First-principles data

According to r2SCAN+rVV10, Y5Nb2O12 [C2/m] has an elongation of the Wulff shape of 1.27, an equilibrium crystal shape (ECS) flatness of 1.07, a Wulff area fraction of the main facet family of 46 %, a Wulff-shape surface energy Σγ_hkl A_hkl/ΣA_hkl of 1.27 J m-2, an energy of formation of a 5 nm nanocrystal of -3.498 eV atom⁻¹ and a sphericity Ψ of the equilibrium particle shape of 0.901. According to r²SCAN, kesterite Cu2BeSnS4 has an E_f of -0.6 eV atom⁻¹. According to r²SCAN, Co3 Ir1 [P-6m2] has a lowest formation energy of an AB + BA antisite defect pair of -0.47 eV. At the G0W0 from r2SCAN (with r2SCAN's spin-orbit coupling added) level, Bi1 Ru1 Te1 [P2_1/c] shows a minimum vertical band gap from one-shot GW with spin-orbit coupling of 0.90 eV and a lowest direct bandgap relative to the fundamental bandgap (one-shot GW with spin-orbit interaction) of 0.19 eV. According to r²SCAN, Al1 Li2 Mg6 [C2/m] has an atomic volume of 20 Å3/atom. At the r²SCAN level, ScTaO4 [C2/m] shows an atomic volume of 14 Å3/atom. According to r²SCAN, Ge3 Ir1 Sr1 [I4mm] has an atomic volume of 20 Å3/atom. At the the study of doping limits (r2SCAN, against HSE06's band edges) level, As4 Be1 Cd1 Si2 [I-42m] shows an n-type doping limit below the conduction band minimum of -0.04 eV and a lowest Fermi level attainable by p-type doping, referenced to the VBM of 0.00 eV. According to r2SCAN+rVV10, Ge1 Sc1 Si1 [Cmcm] has a bulk modulus of 92 GPa. According to r²SCAN, B1 tantalum carbide has a surface energy of the most stable facet and termination in the C-rich limit of 1.61 J m-2 and a work function of the most stable termination of the lowest-energy surface in the C-rich limit of 3.58 eV. According to r2SCAN+rVV10, the Na2 O4 Pd3 (001) surface [Immm] has a semilocal EA of 1.15 eV and an IE (semilocal DFT) of 1.76 eV. According to r²SCAN, the S1 Te5 Y6 (10-1) surface [C2/m] has a r2SCAN molecular adsorption energy of H2 of -0.17 eV. At the r²SCAN level, Hf2 Sb3 Te1 [Cm] shows an atomic volume of 25 Å3/atom. At the HSE06 level, In2 Mg2 S3 Se2 [P-3m1] shows a computed smallest valence-to-conduction band separation at the same k-point of 2.35 eV, a computed energy gap including spin-orbit interaction of 2.31 eV, a ρ_calc of 3.94 g/cm^3 and a formation energy ΔEcp relative to the most competing phases of 18 meV per atom. At the DD-r2SCANH level, Br1 F2 Nd1 [R-3m] (remark: 4f levels left out) shows a bandgap difference (lowest direct − fundamental, DD-r2SCANH) of 0.00 eV. According to the study of doping limits (r2SCAN+rVV10, against HSE06's band edges), Al8 S3 Te12 [C2/c] has an n-type doping limit below the conduction band minimum of 0.29 eV and a lowest Fermi level attainable by p-type doping, referenced to the VBM of -0.11 eV.